Computed values

Calculations on Rb$_4$CuAu$_3$O$_8$ (Cm, #8) (pressure: 1 GPa) with hybrid DFT (HSE06) yield a cell parameter a of 9.230 angstrom, a b-axis lattice constant of 11.72 angstrom, a lattice constant c of 6.539 angstrom, a mass density of 5.644 g/cm^3, an average distance from each atom to its closest neighbor of 2.138 angstrom and a shortest Rb nearest-neighbour distance of 2.769 angstrom.